Calculated properties

## lanthanum platinum phosphide (LaPtP) in #187
rev-vdW-DF2 results
calculated bandgap: 0.0 eV

## ordered In$_{0.5}$Al$_{0.5}$P$_{0.5}$Sb$_{0.5}$ in #25, 0.5 GPa
r²SCAN results
calculated bandgap: 0.6 eV

## NbTaC2 in R-3m
r²SCAN results
calculated bandgap: 0.0 eV

## tantalum tin vanadium sulfide (Ta$_2$SnVS$_8$) in #25
HISS results
calculated bandgap: 0.0 eV

## CuZrGe in I4/mmm, on the lattice of CuTiGe
GGA-PBEsol results
calculated bandgap: 0.0 eV

## GaScAl2N4 in Cm
mBEEF results
calculated bandgap: 2.5 eV

## BeZnSeTe in #25
DD-r2SCANH results
calculated bandgap: 2.6 eV

## Pb3Zn2SeSTe3 in Cm
HSE06 results
calculated bandgap: 1.0 eV

## NaScSeTe in R3m
GGA-PBEsol results
calculated bandgap: 0.6 eV

## Cu2CdGeTe4 in I-42m, +1.6% uniaxial strain along [001], other dimensions held
AM05 results
calculated bandgap: 0.0 eV

## Cs$_2$GeCl$_4$Br$_2$ in #139
AM05 results
calculated bandgap: 1.8 eV

## cesium indium selenide (CsInSe$_2$) in #15
evGW@r2SCAN results
calculated bandgap: 4.0 eV
measured: CsInSe2 (phase not stated): band gap 2.81 eV

## Ti$_2$VZn intermetallic in #123
HSE06 results
calculated bandgap: 0.0 eV

## RbKTl2In4Te4 in C2/m
HSE06 results
calculated bandgap: 0.0 eV

## TiIr$_2$In intermetallic in #139, at the lattice parameters of HfIr$_2$In
LDA results
calculated bandgap: 0.0 eV

## MgY$_2$SiO$_6$ in #87
GGA-PBEsol results
calculated bandgap: 3.6 eV

## ordered ZnS$_{0.5}$Se$_{0.5}$ in #115, (001) plane strained biaxially by +2.4%
DD-RSH-CAM results
calculated bandgap: 3.3 eV

## Rb2CaCd2O4 in C2/m
HSE06 results
calculated bandgap: 2.5 eV

## Zr2CN in I41/amd
HISS results
calculated bandgap: 0.0 eV

## RbMgH$_2$F in #123
LDA results
calculated bandgap: 2.3 eV

## ScAl$_2$CNO in #166, +3% [11-20] uniaxial strain, lateral dimensions fixed
HSE06 results
calculated bandgap: 1.0 eV

## yttrium zirconium carbide (YZrC$_2$) in #123, at the lattice parameters of YZrN$_2$
vdW-DF-cx results
calculated bandgap: 0.0 eV

## ordered MgYCuAs$_{1.5}$P$_{0.5}$ in #8
r2SCAN+D3(BJ)-ATM results
calculated bandgap: 0.5 eV

## Ag$_3$CuAu$_2$Sn$_2$ intermetallic in #38, at the lattice parameters of Ag$_3$CuNi$_2$Sn$_2$
HSE06 results
calculated bandgap: 0.0 eV